First-principles data

When a tungsten substitutional on tantalum in a sheet of TaMoS2Te2 (substitution level 1/6) is calculated with r2SCAN meta-GGA (remark: doubtful), the WF is 4.89 eV.
We ran optB88-vdW on Si3CSn2(010) surface (Cm, #8) (5.8-Å-thick slab) and found that its WF is 5.01 eV.
When IrPt2Sn4(10-11) surface (R-3m, #166) (10.9-Å-thick slab) is calculated with rev-vdW-DF2, the WF is 4.40 eV.
When TiNb7(100) surface (I4/mmm, #139) (4.6-Å-thick slab) is calculated with HSEsol, the WF is 4.51 eV.
When a slab model of the (110) surface of IrCoAl2 (approx. thickness 10 Å, Ge instead of the outermost Al) is calculated with DFT-LDA, the WF is 4.96 eV.
When Ag4Cu3(100) surface (I4mm, #107) (5.6-Å-thick slab) is calculated with DFT (PBEsol) (remark: doubtful: the cells may differ in a second way, such as a distortion that only some of them made, so their differences needn't come from the stated change), the WF is 4.55 eV.
We ran HSE12s on HfRhAs(001) surface (Pnma, #62) (11.3-Å-thick slab) and found that its WF is 3.96 eV.
We ran HSE06 hybrid DFT on the (100) surface of WRh2Cu (I4/mmm) (3.9 Å film) and found that its WF is 4.96 eV.